{"compound": "β-Si₃N₄", "system": "interstitial C, charge +1, spin 1/2, about C1 symmetry, nucleus: N with 3 Si at 1.71 to 1.73 Å, 2.77 Å from the atom with the most spin", "method": "DD-PBE0 on HSE06 geometries", "¹⁴N Fermi contact hyperfine constant [MHz]": 6.15, "¹⁴N anisotropic hyperfine constant b (A∥ = a + 2b) [MHz]": 1.24, "CQ(¹⁴N) [MHz]": -2.10, "spin-up minus spin-down electron count in the atom's Voronoi cell [electrons]": 0.022}
{"compound": "hexagonal GaN", "system": "interstitial Ti, charge +1, spin 3/2, about C3v symmetry, nucleus: N with 4 Ga at 1.92 to 2.05 Å and 1 Ti at 2.18 Å, 2.18 Å from the atom with the most spin, mean of 3 alike", "method": "PBEsol on HSE06 geometries", "remark": "the ground state is unsure", "¹⁴N Fermi contact hyperfine constant [MHz]": 4.73, "¹⁴N anisotropic hyperfine constant b (A∥ = a + 2b) [MHz]": -0.83, "CQ(¹⁴N) [MHz]": 0.27, "spin-up minus spin-down electron count in the atom's Voronoi cell [electrons]": 0.128}